V2CGe (space group P63/mmc); rSCAN; density of states N(E) averaged over approximately EF ± 0.2 eV: 0.608 states/eV per atom
NbNi2 (space group Cmcm); rMGGAC (remark: doubtful: the run may have ended in a false, metastable or unconverged electronic or spin state); density of states N(E) averaged over approximately EF ± 0.2 eV: 0.598 states/eV per atom
Pd5Ge (space group C2/m); optB88-vdW; density of states N(E) averaged over approximately EF ± 0.2 eV: 0.610 states/eV per atom
CaPtAuIn (space group R3m), on the lattice of SrPtAuIn; r2SCAN+SOC; density of states N(E) averaged over approximately EF ± 0.2 eV: 0.448 states/eV per atom; mean Fermi velocity ⟨vF⟩: 7.247 10⁵ m/s
MoRuHg (space group I4mm), on the lattice of MoRuAu; OFR2; density of states N(E) averaged over approximately EF ± 0.2 eV: 0.607 states/eV per atom; mean Fermi velocity ⟨vF⟩: 3.319 10⁵ m/s
SnSbTe3 (space group P21/m); HSE06 hybrid DFT; density of states N(E) averaged over approximately EF ± 0.2 eV: 0.427 states/eV per atom
ordered Zr0.5Ti0.5N (space group P-6m2); DFT-LDA; density of states N(E) averaged over approximately EF ± 0.2 eV: 0.266 states/eV per atom; mean Fermi velocity ⟨vF⟩: 4.371 10⁵ m/s
CrB3 (space group R-3m); r2SCAN meta-GGA (remark: doubtful: the average over energy may be far from the value at the Fermi level itself, and can even change the other way); density of states N(E) averaged over approximately EF ± 0.2 eV: 0.156 states/eV per atom